| Compound | Symmetry | Case | Functional | PBEsol energy relative to the mixture of competing phases [meV per atom] |
|---|---|---|---|---|
| Mg2SnTe4 | I-4 | compare: mixture | PBEsol against the same mixture relaxed again | 85 |
| orthorhombic Pt3Sn2 | Cmcm | compare: mixture | PBEsol against the same mixture relaxed again | 40 |
| cubic ScCo2As | Fm-3m | compare: mixture | PBEsol against the same mixture relaxed again | 258 |
| orthorhombic FeCo2Si3 | Cmmm | compare: mixture | PBEsol against the same mixture relaxed again | 140 |
| monoclinic Al3O4(OH) | Cc | compare: mixture | PBEsol against the same mixture relaxed again | 33 |